DFT results

Q: What does SevenNet-l3i5 (machine-learned potential) give for In₃Sb₂As (C222₁)?
A: The energy difference ΔE with respect to the I-4m2 ordered configuration is -5.082 meV/atom.

Task: estimate the DFT-PBE result for GeSc₂Te₄ (Cccm) (remark: doubtful: it includes the strain energy of another functional's geometry).
Answer: energy difference ΔE with respect to the I-4m2 ordered configuration 11.56 meV/atom